Computed values

When NaLaUS4 (Imma) is calculated with r2SCAN+rVV10, the number of electrons in occupied 3p states per S atom is 4.6 and the normalized first moment of the occupied S 3p projected density of states about the VBM is -3.15 eV.
We ran r2SCAN+rVV10 on C13H11N3O2Os (P-1) and found that its electron effective mass m_e* at 15° from c is 2.8 m_e, its electron effective mass at 9° from the a axis is 5.8 m_e and its electron effective mass at 5° from the normal to the ac plane is 24 m_e.
When Pr2ThS5 (Pnma) is calculated with r2SCAN shifted to the HSE06 gap, the refractive index extrapolated to infinite wavelength is 2.65, the ε_inf is 7.02, the refractive index at 589 nm is 2.83, the Δn (long-wavelength limit) is 0.040, the Δn at 589 nm is 0.052 and the direct absorption onset at α = 1 μm⁻¹ is 2.76 eV.
We ran r2SCAN+U on LiPuBr3 (P21/m) and found that its magnitude of the spin contribution to the plutonium magnetic moment in the presence of SOC is 5.42 μB and its total spin mag. moment incl. SO coupling is 5.87 μB per formula unit.